At the DFT-r2SCAN level, neutral rhodium on the antimony site (RhSb) (4-fold site) in tetragonal Rh₄Sr₂GeSb₃ in P4̄m2 (simulation box of 30 atoms) shows a mean outward relaxation of the nearest neighbours around the defect of -0.052 Å and a maximum host-atom displacement of 0.176 Å.

According to DFT-r2SCAN, a neutral vanadium vacancy (Vac_V) in tetragonal VZr₂Hf₃N₆ in P4mm (simulation box of 48 atoms) (remark: not the ground state) has a mean outward relaxation of the nearest neighbours around the defect of 0.129 Å and a maximum host-atom displacement of 0.150 Å.

At the DFT-r2SCAN level, a neutral Ga-on-La antisite in La2GaAl7 in P-4m2 (30-atom cell) shows a mean outward relaxation of the nearest neighbours around the defect of -0.011 Å and a maximum host-atom displacement of 0.095 Å.

According to DFT-r2SCAN, a neutral niobium vacancy (VNb) in tetragonal NbTi₂Ge₂ in P4/mbm (simulation box of 40 atoms) has a mean outward relaxation of the nearest neighbours around the defect of -0.074 Å and a maximum host-atom displacement of 0.132 Å.

At the DFT-r2SCAN level, neutral silver on the platinum site (AgPt) (6-fold site) in rhombohedral Ag₆Pt₇ in R3̄m (simulation box of 52 atoms) shows a mean outward relaxation of the nearest neighbours around the defect of 0.093 Å and a maximum host-atom displacement of 0.123 Å.

At the DFT-r2SCAN level, a neutral La vacancy in La2Au4GaSi3 in P-4m2 (30-atom cell) shows a mean outward relaxation of the nearest neighbours around the defect of -0.023 Å and a maximum host-atom displacement of 0.088 Å.

According to DFT-r2SCAN, a neutral Ca vacancy in Ba2SrCaO4 in P2/m (32-atom cell) has a mean outward relaxation of the nearest neighbours around the defect of 0.373 Å and a maximum host-atom displacement of 0.379 Å.

According to DFT-r2SCAN, a neutral lithium vacancy (VLi) in cubic Nb₄SrLi₃O₁₂ in Im3̄ (simulation box of 40 atoms) has a mean outward relaxation of the nearest neighbours around the defect of 0.123 Å and a maximum host-atom displacement of 0.123 Å.

According to DFT-r2SCAN, a neutral selenium vacancy (VSe) (next to 1 Cu and 3 In) in rhombohedral In₄BiCuSe₈ in R3m (simulation box of 28 atoms) has a mean outward relaxation of the nearest neighbours around the defect of 0.185 Å and a maximum host-atom displacement of 1.845 Å.

At the DFT-r2SCAN level, a neutral strontium vacancy (VSr) (site 1 of 2) in monoclinic SnCaSr₂Te₄ in P2/m (simulation box of 32 atoms) shows a mean outward relaxation of the nearest neighbours around the defect of 0.110 Å and a maximum host-atom displacement of 0.270 Å.

At the r²SCAN+D3(BJ) level, a neutral iridium vacancy (VIr) in monoclinic IrCuCl₆ in C2/m (simulation box of 32 atoms) shows a mean outward relaxation of the nearest neighbours around the defect of 0.159 Å and a maximum host-atom displacement of 0.439 Å.

According to DFT-r2SCAN, a neutral palladium vacancy (VPd) (site 1 of 3) in monoclinic Ni₂PdSe₂ in C2/m (simulation box of 40 atoms) has a mean outward relaxation of the nearest neighbours around the defect of 0.063 Å and a maximum host-atom displacement of 0.145 Å.

At the DFT-r2SCAN level, a neutral iridium vacancy (VIr) (site 1 of 3) in tetragonal ZnIr₄La₂Ge₃ in P4̄m2 (simulation box of 30 atoms) shows a mean outward relaxation of the nearest neighbours around the defect of -0.132 Å and a maximum host-atom displacement of 0.169 Å.

According to DFT-r2SCAN, a neutral palladium vacancy (VPd) (site 3 of 7) in orthorhombic Ag₃Pd₁₃ in Amm2 (simulation box of 32 atoms) has a mean outward relaxation of the nearest neighbours around the defect of -0.041 Å and a maximum host-atom displacement of 0.086 Å.

At the DFT-r2SCAN level, a neutral yttrium vacancy (VY) in trigonal ZnCuPtY₃Mg₃ in P3 (simulation box of 27 atoms) shows a mean outward relaxation of the nearest neighbours around the defect of -0.049 Å and a maximum host-atom displacement of 0.343 Å.

According to DFT-r2SCAN, a neutral calcium vacancy (VCa) in orthorhombic Tl₂CaO₄ in Cmcm (simulation box of 42 atoms) has a mean outward relaxation of the nearest neighbours around the defect of 0.154 Å and a maximum host-atom displacement of 0.283 Å.

At the DFT-r2SCAN level, neutral iron on the gallium site (FeGa) in trigonal Ga₂Fe₆B in P31m (simulation box of 27 atoms) shows a mean outward relaxation of the nearest neighbours around the defect of -0.004 Å and a maximum host-atom displacement of 0.092 Å.

At the DFT-HSE06 level, a neutral Al vacancy (site 3 of 5) in ScAl5N6 in P3m1 (48-atom cell) shows a mean outward relaxation of the nearest neighbours around the defect of 0.225 Å and a maximum host-atom displacement of 0.235 Å.

At the DFT-r2SCAN level, neutral zinc on the lanthanum site (ZnLa) (site 1 of 2) in orthorhombic ZnLa₃O₆ in Cmc2₁ (simulation box of 40 atoms) shows a mean outward relaxation of the nearest neighbours around the defect of -0.132 Å and a maximum host-atom displacement of 0.423 Å.

According to DFT-r2SCAN, a neutral niobium vacancy (VNb) (site 2 of 2) in rhombohedral Nb₅ZrN₆ in R32 (simulation box of 48 atoms) has a mean outward relaxation of the nearest neighbours around the defect of 0.075 Å and a maximum host-atom displacement of 0.084 Å.

At the DFT-r2SCAN level, neutral arsenic on the copper site (AsCu) in tetragonal CuBaAsS₄ in I4̄ (simulation box of 28 atoms) shows a mean outward relaxation of the nearest neighbours around the defect of -0.242 Å and a maximum host-atom displacement of 0.908 Å.

At the DFT-r2SCAN level, neutral scandium on the tin site (ScSn) in tetragonal SnPtRuSc in I4̄m2 (simulation box of 32 atoms) shows a mean outward relaxation of the nearest neighbours around the defect of -0.011 Å and a maximum host-atom displacement of 0.044 Å.

At the r²SCAN+D3(BJ) level, a neutral S-on-Se antisite (site 3 of 4) in Hf3Ti2S2Se8 in C2/m (45-atom cell) shows a mean outward relaxation of the nearest neighbours around the defect of -0.026 Å and a maximum host-atom displacement of 0.034 Å.

At the DFT-r2SCAN level, neutral vanadium on the tantalum site (site 2 of 2) in rhombohedral VTa₂TiC₃ in R3m (simulation box of 28 atoms) shows a mean outward relaxation of the nearest neighbours around the defect of -0.042 Å and a maximum host-atom displacement of 0.049 Å.